monoclinic zirconia, silicon–titanium defect pair (Si_Zr–Ti_Zr), charge 0, C1 symmetry, local vibrational mode: the 3rd highest of 3; DFT (r2SCAN) (remark: its lab check passed, but had no case like this; the structure may be metastable in r2SCAN; may lie within the host's longitudinal optical band); vibrational frequency in the harmonic approximation: 848 1/cm; harmonic LVM frequency ω with ³⁰Si instead of ²⁸Si as the defect Si atom: 840 1/cm; harmonic vibrational frequency with ¹⁸O substituted for ¹⁶O at an O site 1.66 Å from the defect Si atom: 823 1/cm
gaseous Al(N(CH3)2)2(CH3O), 10 Pa in 100 Pa of N2; unimolecular rate theory on ωB97M(2)//PBE0-D3(BJ) (remark: the same calculation in ωB97M-V missed its lab check on main-group rates); log10 of the total first-order rate constant for one-step unimolecular decomposition, in s⁻¹, at 100 °C: -12.6; log10 of the total first-order rate constant for one-step unimolecular decomposition, in s⁻¹, at 200 °C: -7.2; log10 of the total first-order rate constant for one-step unimolecular decomposition, in s⁻¹, at 300 °C: -3.7; log10 of the total first-order rate constant for one-step unimolecular decomposition, in s⁻¹, at 400 °C: -1.2; temperature for a total one-step unimolecular decomposition rate of 0.01 s⁻¹: 365 °C
amorphous Ga-Zn mixed oxide with a molar Ga-to-Zn ratio of 1:5, O atom (neighbours Ga at 1.85 Å (which has 3 O), Zn at 1.95 Å (4 O), Zn at 1.95 Å (3 O); 2.36 Å from the defect) at an O vacancy holding one H (charge 0; as H on metal; the missing O was bonded to 1 Ga and 3 Zn; nearest metals Ga at 1.7 Å, Zn at 2.0 Å, Zn at 2.0 Å, Zn at 2.2 Å and Zn at 3.1 Å); LAK on r2SCAN geometries (remark: a learned potential made the glass; this form is never the stable one in HSE06); s-orbital spin population in the atom's PAW sphere: 0.004 electrons; on-site p spin magnetisation within the PAW radius: 0.046 electrons
a-Al₂O₃/ML-MoS₂, O atom (bonded to 4 Al at 1.87 to 2.25 Å; 3.1 Å into the amorphous Al2O3 from the interface) in a stack; HSE06 ΔSCF on HSE06+D3(BJ) geometries (remark: atoms' shifts narrowly missed their lab check; one small model of the interface); EB − ⟨EB⟩ for O 1s (average taken inside the amorphous Al₂O₃): -0.50 eV
clean Mo(110), Ga atom (bonded to 3 C, and to 3 Mo of the surface) of intact adsorbed GaEt3, coverage 0.89 per nm²; RPBE ΔSCF on r2SCAN+rVV10 geometries (remark: not checked against measurements; at best metastable, as a reacted form is lower); core-level Ga 2p3/2 binding-energy shift (relative to Ga bonded to 3 C in gaseous GaEt3, after adding the adsorbate-free surface's work function): -2.17 eV
SiH₃–SnH₃ in aqueous solution, before any attack on the bond shown by the dash; B3LYP-D4/C-PCM; interatomic distance r(Si-Sn) for the bond to the departing group: 2.578 angstrom
zinc-blende SiC (3C, F-43m) with 3.7% In substitution on the C sublattice (1.8×10²¹ dopants/cm³), periodic array of neutral dopants, at the undoped r2SCAN lattice, no spin-orbit coupling; DFT (r2SCAN) (remark: not checked against measurements); doping-induced energy shift of the lowest VBM sublevel, majority spin: -0.256 eV; majority-spin spectral weight of the lowest VBM sublevel: 79 %; majority-spin VB edge shift (doped − undoped), second-lowest split level: 2.025 eV; majority-spin spectral weight of the second-lowest level of the split valence band edge: 10 %
the reaction Mo(PF3)4* → Mo(PF3)3* + PF3* on Si-terminated tetragonal MoSi2(112); r2SCAN+rVV10//rev-vdW-DF2 (remark: the same calculation in rev-vdW-DF2 missed its lab check; the surface itself rearranges); Ea from the adsorbed reactant: 0.46 eV
missing O atom with S added, near the boundary of amorphous Al₂O₃ on amorphous InGa₃Zn₂O₈, 0.7 Å into the amorphous Al2O3 from interface 1; HISS (remark: one site in one model; shallow levels aren't counted; includes a wider rearrangement of the stack; its depth differs with its charge); most stable defect charge state with the Fermi energy at the amorphous InGa₃Zn₂O₈ valence-band edge: 4 e; stable charge state at the CBM of amorphous InGa₃Zn₂O₈: 0.00 e
restructured a-Si₃N₄ with NH₂ and NH groups after adsorption of 6.9 HF molecules per nm², removal of one surface atom as NH3(g), 1.16 nm² cell; RPBE//r2SCAN+rVV10 (remark: not checked against measurements; a rebuilt layer, which a real surface needn't reach; an upper bound; one patch of a glass that a learned potential made); removal energy at the easiest site found, with any ligands taken from the surface: 0.12 eV
3C-silicon carbide [#216], vacancy–hydrogen defect pair (V_Si–Hᵢ), 3C polytype, charge 0, spin 3/2, about C3v symmetry, nucleus: C with 1 H at 1.10 Å and 3 Si at 1.87 Å, 3.34 Å from the atom with the most spin; r2SCAN on HSE06 geometries (remark: a state with opposed spins is lower; not HSE06's ground state); N↑ − N↓ in the atom's Voronoi cell: 0.045 electrons
low-density a-InGaZnO₄ (ρ = 5.53 g/cm³), Zn atom (bonded to 4 O at 1.93 to 2.11 Å), defect-free, quenched sample 6; DFT (r2SCAN) (remark: such values missed their lab check; a learned potential made the glass); C_Q(⁶⁷Zn): 25.8 MHz; ηQ: 0.62
a-Si₂N₂O surface (1.7 NH₂ nm⁻², 3.4 OH nm⁻², 3.4 NH nm⁻²), band of the N-H stretch of hydrogen-bonded NH bonded to two Si (mixed with the O-H stretch of hydrogen-bonded OH bonded to Si; the higher in wavenumber of 2 such; one mode per cell), 1.2 nm² cell; rev-vdW-DF2 (remark: one small patch, and a learned potential made the glass); average interatomic distance in the bonds that stretch: 1.018 angstrom
Σ3 [1-10] (110)/(114) asymmetrical tilt grain boundary in diamond-structure carbon; DFT (r2SCAN) (remark: not checked against measurements); work of cohesion of the perfect crystal across the grain-boundary planes: 11.98 J m-2
oxygen vacancy (V_O) in the vicinity of the Si₄O₅N₂/Si(001) interface, 1.5 Å into the amorphous Si4O5N2 from interface 1, at a site bonded to 2 Si, Fermi level at the VBM of Si, against O2 molecules; HISS (remark: one site in one model; not checked against measurements); ΔEf, charge state 0: 5.60 eV
a-In-Zn-O (In:Zn = 2:1) containing an H_i defect, charge +1, as a hydroxyl whose O is bonded to Zn at 2.13 Å, In at 2.17 Å, In at 2.27 Å, with the next O 1.97 Å from H; DFT (r2SCAN) (remark: a learned potential made the glass; this method's wavenumbers just missed their lab check); harmonic ν(O-H): 3501 1/cm; length of the O–H bond: 0.978 angstrom; Bader net charge on hydrogen: 0.60 e
amorphous indium gallium zinc oxide with an atomic ratio of In:Ga:Zn = 3:1:1, O atom (bonded to 2 In and 2 Zn; 3.37 Å from the defect) at interstitial H (charge +1; as a hydroxyl; nearest metals In at 2.4 Å, In at 2.8 Å, Zn at 2.8 Å, In at 2.8 Å and In at 2.9 Å); HSE06 on r2SCAN geometries (remark: such values missed their lab check; a learned potential made the glass); C_Q(¹⁷O): -3.48 MHz
the gas-phase dissociation AlMe3(py)⁺ → AlMe2(py) + CH3⁺, py: pyridine; ωB97M-V//ωB97X-D3(BJ) (remark: not checked against measurements); fragmentation energy at 0 K: 5.30 eV
amorphous indium gallium zinc oxide with an atomic ratio of In:Ga:Zn = 1:1:4, O atom (bonded to 4 Zn; to 3 Zn without the defect; 3.91 Å from the defect) at an O vacancy holding one H (charge -1; as H on metal; the missing O was bonded to 4 Zn; nearest metals Zn at 1.1 Å, Zn at 1.6 Å, Zn at 2.2 Å, Zn at 3.2 Å and Zn at 3.3 Å); DFT (r2SCAN) (remark: not checked against measurements; a learned potential made the glass; metals trap two of the electrons, and in HSE06 such forms are almost never as stable as charge +1; includes a lasting rearrangement of the glass; without the cell's charged background, about 0.2 eV higher per unit of positive charge; with the core hole its sign may differ); O 1s binding energy shift without final-state effects, relative to the O average in the defect-free film: -0.20 eV; initial-state O 1s core-level binding energy shift relative to the same atom in the defect-free structure: 0.46 eV
aluminum nitride, selenium at the nitrogen position (Se_N), charge -1, no free-carrier scattering, averaged over directions; r2SCAN + T-matrix and Boltzmann transport (remark: this method missed its lab check on dopants that give free carriers; the defect's scattering is probably a little low); lattice thermal conductivity κL (300 K, 1e17 defects/cm³): 343 W/(m K); phononic thermal conductivity at 300 K with 1 × 10¹⁸ defects per cubic centimeter: 329 W/(m K); phonon thermal conductivity at 300 K and a defect density of 1 × 10¹⁹ cm⁻³: 254 W/(m K); lattice thermal conductivity κL (300 K, 1e20 defects/cm³): 115 W/(m K); 300 K lattice thermal conductivity at a defect density of 1E21 cm-3: 37.5 W/(m K)
AlH₂(Me-amd)* → AlH₂* + Me-amd* over Rh(111), Me-amd: N,N'-dimethylacetamidinate; optB88-vdW//rev-vdW-DF2 (remark: this method puts whole depositions too far uphill; a bond is so stretched that an adsorbate may be little more than its pieces); ΔEr (each adsorbed species calculated separately): 0.60 eV
HfO₂ + 12.5 at.% Sm (cation basis), orthorhombic Pbca, antipolar, with 3.12% of O sites empty to balance the dopant charge, stress-free, one quasi-random Hf28Sm4O62 cell; HSE06 on r2SCAN+rVV10 geometries (remark: not checked against measurements; 4f levels left out); offset of the highest occupied level from that of the polar Pca2_1 phase, aligned at the anions: -0.03 eV; ΔEC relative to the polar Pca21 phase (aligned at the anions): 0.29 eV
clean W(110), reaction RuCpEt(CO)2 → C9H9O2Ru* + H* (by C-H scission; RuCpEt(CO)2 = dicarbonyl(cyclopentadienyl)(ethyl)ruthenium), 1.13 nm² cell; r2SCAN+rVV10; dTS(C–H) of the bond cleaved in the reaction: 1.52 angstrom; lower bound on the saddle-point imaginary frequency: 827 1/cm; zero-point vibrational energy (ZPVE) correction to the transition-state energy vs separated reactants: -0.20 eV
a-Al₂O₃ with a surface OH coverage of 7.2 per nm², reaction [C4H7O2]* + Mo(CO)6 → [C4H7O2]Mo(CO)5* + CO at a full inhibitor layer of butanoic acid (bound by nPrCOOH + OH* → C4H7O2* + H2O; 4.5 per nm²), 1.11 nm² cell; HSE06-D3(BJ)//r2SCAN+rVV10 (remark: not checked against measurements; one patch of a glass that a learned potential made; the slab has a lower form); transition-state energy referenced to the reactants at infinite separation: 1.14 eV; ETS − EIS, with the adsorbed state as initial state (IS): 1.65 eV; final-state energy with products adsorbed, relative to reactants at infinite separation: 0.85 eV; energy of the separated products relative to the separated reactants: 0.94 eV
1T-SnS₂ (monolayer, free-standing), defect: Cl adatom; r2SCAN+rVV10 (remark: not checked against measurements); neutral-state formation energy with gaseous Cl₂ as the reference phase: 0.55 eV
orthorhombic perovskite lead zirconate [#55], tin at the lead position (Sn_Pb), on the 4g site with 4 O neighbours at a mean 2.50 Å, with the pure elements as reservoirs; hybrid DFT (HSE06) (remark: not checked against measurements); formation energy ΔEf with the Fermi level at the center of the bandgap: 0.12 eV; favored charge state for the Fermi level at the gap center: 0.00 e; formation energy (charge +2, Fermi level at VBM): -2.67 eV; formation energy (charge 0, Fermi level at VBM): 0.12 eV; formation energy (charge -2, Fermi level at VBM): 7.65 eV
sodium interstitial in amorphous Y₂Si₂O₇, charge +1, Fermi level at mid-gap, mean over cells' lowest sites; HSE06 on r2SCAN geometries (remark: not checked against measurements; a learned potential made the glass; the glass settled further in some cells); dissolution energy with respect to a free Na atom: -3.10 eV
amorphous indium gallium zinc oxide with an atomic ratio of In:Ga:Zn = 2:1:1, Zn atom (bonded to 4 O at 1.87 to 2.30 Å), defect-free, quenched sample 6; r2SCAN with semicore states (remark: such values missed their lab check; a learned potential made the glass; the sign means little, as η is near 1); C_Q(⁶⁷Zn): -39.2 MHz
amorphous In-Ga oxide (In:Ga = 1:2), O atom (bonded to 1 In and 2 Ga; 3.35 Å from the defect) at an O vacancy holding two H (charge +2; as one H on metal and a hydroxyl; the missing O was bonded to 1 In and 2 Ga; nearest metals Ga at 1.8 Å, In at 2.1 Å, Ga at 2.2 Å, In at 3.3 Å and Ga at 3.6 Å); DFT (r2SCAN) (remark: not checked against measurements; a learned potential made the glass; the structure isn't a minimum in HSE06; without the cell's charged background, about 0.2 eV higher per unit of positive charge; with the core hole its sign may differ); O 1s binding energy shift without final-state effects, relative to the O average in the defect-free film: -0.05 eV; initial-state O 1s core-level binding energy shift relative to the same atom in the defect-free structure: 0.14 eV
the gas-phase dissociative ionization e⁻ + BCl2(Me-amd) → BCl2⁺ + Me-amd + 2 e⁻, Me-amd: N,N'-dimethylacetamidinato; ωB97M-V//ωB97X-D3(BJ) (remark: not checked against measurements); 0 K thermochemical threshold energy: 12.61 eV
Al/Ni-terminated NiAl(110) with one Ni atom 4.2 Å below the surface replaced by Zr; rev-vdW-DF2 (remark: this method missed its lab check on pure metals); Zr-on-Ni substitutional formation energy E_form with chemical potentials from the elemental solids (Ni ferromagnetic): 2.49 eV
gaseous Cu(acac)(OH2), name: (acetylacetonato)(aqua)copper; ωB97X-D3(BJ); shortest centre–ligand Cu–O bond distance: 1.884 angstrom; largest Cu–O separation between centre and ligand: 2.134 angstrom; smallest O–Cu–O bond angle: 81 °; ∠(O–Cu–O)_max: 180 °